Simulation summary

Calculations on Ba<sub>2</sub>O<sub>6</sub>SnTi (P4/mmm, #123) (initial symmetry Pmm2) with rigid-ion Morse (force field) yield an energy relative to the P4/mmm structure of 0.00 meV/atom. With rSCAN, we obtain for FeAu (R-3m) (remark: doubtful: it includes the strain energy of another functional's geometry) an energy relative to the P4/mmm structure of 108.7 meV/atom. Calculations on CoNi (Pm-3m, #221) with r2SCAN+SOC (remark: doubtful: it includes the strain energy of another functional's geometry) yield an energy relative to the P4/mmm structure of 146.3 meV/atom. Calculations on InY<sub>2</sub>Zn (Imm2, #44) with HSE06 (remark: doubtful: it includes the strain energy of another functional's geometry) yield an energy relative to the P4/mmm structure of 106.9 meV/atom. Calculations on Zr2HgAl (Amm2) with RPA@r2SCAN yield an energy relative to the P4/mmm structure of 54.23 meV/atom. With HSE06, we obtain for MgY2Ag (Amm2) (remark: doubtful: it includes the strain energy of another functional's geometry) an energy relative to the P4/mmm structure of 113.2 meV/atom. With HSE12s+SOC, we obtain for NbHfPb2O6 (I4mm) (remark: doubtful: it includes the strain energy of another functional's geometry) an energy relative to the P4/mmm structure of -8.70 meV/atom. Calculations on AgMgPd<sub>2</sub> (Fm-3m, #225) with LDA (remark: doubtful: it includes the strain energy of another functional's geometry) yield an energy relative to the P4/mmm structure of 13.58 meV/atom. Calculations on NiTa<sub>5</sub> (Cmmm, #65) with SCAN (remark: doubtful: it includes the strain energy of another functional's geometry) yield an energy relative to the P4/mmm structure of 4.07 meV/atom. Calculations on In<sub>3</sub>Sc<sub>5</sub> (C2/m, #12) with r2SCAN (remark: doubtful: it includes the strain energy of another functional's geometry) yield an energy relative to the P4/mmm structure of -51.87 meV/atom. Calculations on LaSb (lanthanum monoantimonide) (P6<sub>3</sub>/mmc, #194) with PET-OMat-S (machine-learned potential) yield an energy relative to the P4/mmm structure of -103.6 meV/atom. With PBEsol, we obtain for AgTi (I4<sub>1</sub>/amd, #141) an energy relative to the P4/mmm structure of 52.41 meV/atom, a Poisson's ratio (Hill average) of 0.330, a longitudinal speed of sound in a polycrystal of 4.843 km/s, a transverse speed of sound in a polycrystal of 2.440 km/s and an elastic Debye temperature of 319.4 K. With vdW-DF-cx, we obtain for Mo<sub>3</sub>Pt<sub>5</sub> (Cmmm, #65) (remark: doubtful: it includes the strain energy of another functional's geometry) an energy relative to the P4/mmm structure of 108.5 meV/atom. Calculations on ordered AuCd<sub>0.5</sub>Zn<sub>0.5</sub> (P4/mmm, #123) (initial space group Cmmm) with SCAN (remark: doubtful: it includes the strain energy of another functional's geometry) yield an energy relative to the P4/mmm structure of 50.85 meV/atom. Calculations on BiLi (Pm-3m, #221) with SevenNet-l3i5 (machine-learned potential) yield an energy relative to the P4/mmm structure of 18.17 meV/atom. Calculations on Al<sub>2</sub>LaY (Fm-3m, #225) with RPA@r2SCAN (remark: doubtful: it includes the strain energy of another functional's geometry) yield an energy relative to the P4/mmm structure of 6.19 meV/atom.